MgSSeZn (P-4m2, #115) (biaxial ε_∥ = +3%, (001) plane) was studied in r2SCAN meta-GGA (remark: without LO-TO splitting), where its highest phonon wavenumber at q = 0 (without LO–TO splitting) equals 363 cm⁻¹.
CNTa2Zr2 (P3m1, #156) was studied in SOGGA, where its V/N equals 14.6 Å^3/atom.
AlP2 (P6/mmm, #191) was studied in PET-OMat-S (machine-learned potential) (remark: without LO-TO splitting), where its highest phonon wavenumber at q = 0 (without LO–TO splitting) equals 196 cm⁻¹.
BeMn3Se4 (Cm, #8) was studied in HSEsol, where its electron effective mass equals 0.32 m0.